Computed values

Zn3BeTe4 (P-43m) by a thermal average over PBEsol's bands (fitted to HSE06's, with spin-orbit coupling) → hole conductivity effective mass (HSE06 bands) 0.502 m0